Simulation summary

With r2SCAN, we obtain for a Ga atom (bonded to 4 O; 2.71 Å from the defect) at interstitial H (charge -1; as H on metal; nearest metals Zn at 1.6 Å, Zn at 1.7 Å, Ga at 2.7 Å, In at 2.9 Å and In at 3.3 Å) in a-InGaZnO4 (cooling rate 3 K/ps) (remark: not checked against measurements; a learned potential made the glass; usually not the lowest form at this charge; without the cell's charged background, about 0.2 eV higher per unit of positive charge; with the core hole its sign may differ) an initial-state Ga 1s binding-energy shift (relative to its element's mean in the defect-free film) of -0.28 eV and an initial-state Ga 1s binding-energy shift (relative to the same atom without the defect) of -0.15 eV.